{"compound": "Li2CsICl2", "space_group": "I-42m", "method": "PET-MAD-S 1.6 (machine-learned potential)", "shear modulus (Hill average) [GPa]": 4.20, "Young's modulus (Hill average) [GPa]": 11.72, "elastic constant C11 [GPa]": 23.88, "elastic constant C12 [GPa]": 14.96, "elastic constant C13 [GPa]": 18.11, "elastic constant C33 [GPa]": 18.96}
{"compound": "YPd5Al4", "space_group": "P4/mmm", "system": "same cell size and shape as ScPd5Al4", "method": "PET-OMat-S (machine-learned potential)", "shear modulus (Hill average) [GPa]": 49.61, "Young's modulus (Hill average) [GPa]": 134.1, "elastic constant C11 [GPa]": 178.2, "elastic constant C12 [GPa]": 136.2, "elastic constant C13 [GPa]": 127.4, "elastic constant C33 [GPa]": 226.7}
{"compound": "ScMnNS", "space_group": "P4/mmm", "method": "PET-OMat-S (machine-learned potential)", "shear modulus (Hill average) [GPa]": 77.34, "Young's modulus (Hill average) [GPa]": 184.4, "elastic constant C11 [GPa]": 244.9, "elastic constant C12 [GPa]": 50.66, "elastic constant C13 [GPa]": 32.50, "elastic constant C33 [GPa]": 187.2}
{"compound": "BiAlO3", "space_group": "P21/m", "method": "GAM", "shear modulus (Hill average) [GPa]": 36.99, "Young's modulus (Hill average) [GPa]": 93.37, "Poisson's ratio (Hill average)": 0.262, "longitudinal speed of sound in a polycrystal [km/s]": 4.157, "transverse speed of sound in a polycrystal [km/s]": 2.360}
{"compound": "FeNiSe2", "space_group": "Pnnm", "method": "MACE-MPA-0 (machine-learned potential)", "shear modulus (Hill average) [GPa]": 28.46, "Young's modulus (Hill average) [GPa]": 75.42, "Poisson's ratio (Hill average)": 0.325, "longitudinal speed of sound in a polycrystal [km/s]": 3.888, "transverse speed of sound in a polycrystal [km/s]": 1.980, "elastic Debye temperature [K]": 264.5}
{"compound": "1T-titanium(IV) sulfide", "method": "r²SCAN+D3(BJ)", "shear modulus (Hill average) [GPa]": 32.25, "Young's modulus (Hill average) [GPa]": 77.78, "energy relative to the C2/m structure [meV/atom]": -205.2, "Poisson's ratio (Hill average)": 0.206}
{"compound": "In3Se2S", "space_group": "P3m1", "method": "PET-OMat-S+D3(BJ) (machine-learned potential)", "shear modulus (Hill average) [GPa]": 12.77, "Young's modulus (Hill average) [GPa]": 32.70, "elastic constant C11 [GPa]": 65.97, "elastic constant C12 [GPa]": 21.58, "elastic constant C13 [GPa]": 12.07, "elastic constant C33 [GPa]": 26.23}
{"compound": "Mn3NP", "space_group": "Cmcm", "method": "MACE-MPA-0 (machine-learned potential)", "shear modulus (Hill average) [GPa]": 44.46, "Young's modulus (Hill average) [GPa]": 116.1, "Poisson's ratio (Hill average)": 0.305, "longitudinal speed of sound in a polycrystal [km/s]": 4.838, "transverse speed of sound in a polycrystal [km/s]": 2.561, "elastic Debye temperature [K]": 392.0}
{"compound": "Mo3CoPt2Ni2", "space_group": "Pmmm", "method": "PET-OMat-S (machine-learned potential)", "shear modulus (Hill average) [GPa]": 94.95, "Young's modulus (Hill average) [GPa]": 250.9, "Poisson's ratio (Hill average)": 0.321, "longitudinal speed of sound in a polycrystal [km/s]": 5.279, "transverse speed of sound in a polycrystal [km/s]": 2.708, "elastic Debye temperature [K]": 377.4}
{"compound": "ZrAu5Ag2", "space_group": "I4/mmm", "method": "EAM (force field)", "shear modulus (Hill average) [GPa]": 22.22, "Young's modulus (Hill average) [GPa]": 62.90, "elastic constant C11 [GPa]": 136.3, "elastic constant C12 [GPa]": 110.0, "elastic constant C13 [GPa]": 121.5, "elastic constant C33 [GPa]": 142.5}
{"compound": "TaPd6Zn", "space_group": "P4/mmm", "method": "PET-OMat-S (machine-learned potential)", "shear modulus (Hill average) [GPa]": 72.04, "Young's modulus (Hill average) [GPa]": 189.5, "elastic constant C11 [GPa]": 242.8, "elastic constant C12 [GPa]": 132.3, "elastic constant C13 [GPa]": 141.4, "elastic constant C33 [GPa]": 222.6}
{"compound": "SnGe", "space_group": "Pmma", "method": "PET-MAD-S 1.6 (machine-learned potential)", "shear modulus (Hill average) [GPa]": 25.16, "Young's modulus (Hill average) [GPa]": 64.37, "Poisson's ratio (Hill average)": 0.279, "Vickers hardness (empirical estimate) [GPa]": 3.799, "longitudinal speed of sound in a polycrystal [km/s]": 3.879, "transverse speed of sound in a polycrystal [km/s]": 2.147}
{"compound": "Mn2FePdNi2", "space_group": "P3m1", "method": "PET-OMat-S (machine-learned potential)", "shear modulus (Hill average) [GPa]": 37.06, "Young's modulus (Hill average) [GPa]": 101.2, "elastic constant C11 [GPa]": 224.0, "elastic constant C12 [GPa]": 99.12, "elastic constant C13 [GPa]": 57.62, "elastic constant C33 [GPa]": 245.1}
{"compound": "Zn5OTe4", "space_group": "I-4", "method": "SevenNet-0 (machine-learned potential)", "shear modulus (Hill average) [GPa]": 15.99, "Young's modulus (Hill average) [GPa]": 43.77, "elastic constant C11 [GPa]": 73.14, "elastic constant C12 [GPa]": 45.24, "elastic constant C13 [GPa]": 49.16, "elastic constant C33 [GPa]": 67.83}
{"compound": "MgCoNi2B", "space_group": "P4/mmm", "method": "DFT (PBEsol)", "shear modulus (Hill average) [GPa]": 88.01, "Young's modulus (Hill average) [GPa]": 226.0, "elastic constant C11 [GPa]": 376.9, "elastic constant C12 [GPa]": 66.12, "elastic constant C13 [GPa]": 72.82, "elastic constant C33 [GPa]": 393.7}
{"compound": "La5LuSb6", "space_group": "C2/m", "method": "PET-MAD-S 1.6 (machine-learned potential)", "shear modulus (Hill average) [GPa]": 27.98, "Young's modulus (Hill average) [GPa]": 70.63, "Poisson's ratio (Hill average)": 0.262, "longitudinal speed of sound in a polycrystal [km/s]": 3.636, "transverse speed of sound in a polycrystal [km/s]": 2.065, "elastic Debye temperature [K]": 211.5}
{"compound": "LuGa3C3", "space_group": "Cc", "method": "SevenNet-l3i5 (machine-learned potential)", "shear modulus (Hill average) [GPa]": 56.40, "Young's modulus (Hill average) [GPa]": 145.8, "Poisson's ratio (Hill average)": 0.293, "longitudinal speed of sound in a polycrystal [km/s]": 5.038, "transverse speed of sound in a polycrystal [km/s]": 2.727, "elastic Debye temperature [K]": 383.9}
{"compound": "Pd4AuCuSn2", "space_group": "Pmmm", "method": "PET-OMat-S (machine-learned potential)", "shear modulus (Hill average) [GPa]": 36.08, "Young's modulus (Hill average) [GPa]": 99.03, "Poisson's ratio (Hill average)": 0.372, "longitudinal speed of sound in a polycrystal [km/s]": 3.922, "transverse speed of sound in a polycrystal [km/s]": 1.769, "elastic Debye temperature [K]": 232.7}
{"compound": "YIn2AlN4", "space_group": "P4/mmm", "method": "SevenNet-l3i5 (machine-learned potential)", "shear modulus (Hill average) [GPa]": 91.47, "Young's modulus (Hill average) [GPa]": 234.9, "elastic constant C11 [GPa]": 288.9, "elastic constant C12 [GPa]": 127.1, "elastic constant C13 [GPa]": 126.9, "elastic constant C33 [GPa]": 291.1}
{"compound": "Ba3LaAu4", "space_group": "P4/mmm", "method": "PET-OMat-S (machine-learned potential)", "shear modulus (Hill average) [GPa]": 14.11, "Young's modulus (Hill average) [GPa]": 37.54, "elastic constant C11 [GPa]": 62.31, "elastic constant C12 [GPa]": 25.81, "elastic constant C13 [GPa]": 22.90, "elastic constant C33 [GPa]": 64.61}
{"compound": "HgInAsS", "space_group": "R3m", "method": "SOGGA", "shear modulus (Hill average) [GPa]": 21.50, "Young's modulus (Hill average) [GPa]": 57.39, "elastic constant C11 [GPa]": 90.63, "elastic constant C12 [GPa]": 41.70, "elastic constant C13 [GPa]": 38.31, "elastic constant C33 [GPa]": 102.5}
{"compound": "ZrTiV3Ir", "space_group": "R3m", "method": "PET-OMat-S (machine-learned potential)", "shear modulus (Hill average) [GPa]": 52.94, "Young's modulus (Hill average) [GPa]": 143.9, "elastic constant C11 [GPa]": 224.7, "elastic constant C12 [GPa]": 129.8, "elastic constant C13 [GPa]": 141.3, "elastic constant C33 [GPa]": 271.8}
{"compound": "ordered Sr0.5Ca0.5Pt3Al2", "space_group": "P6/mmm", "method": "PET-MAD-S 1.6 (machine-learned potential)", "shear modulus (Hill average) [GPa]": 79.78, "Young's modulus (Hill average) [GPa]": 198.4, "elastic constant C11 [GPa]": 224.9, "elastic constant C12 [GPa]": 64.89, "elastic constant C13 [GPa]": 75.13, "elastic constant C33 [GPa]": 288.0}
{"compound": "GaTlF6", "space_group": "R-3", "method": "DFT (PBEsol)", "shear modulus (Hill average) [GPa]": 23.64, "Young's modulus (Hill average) [GPa]": 55.51, "elastic constant C11 [GPa]": 52.20, "elastic constant C12 [GPa]": -1.81, "elastic constant C13 [GPa]": 27.15}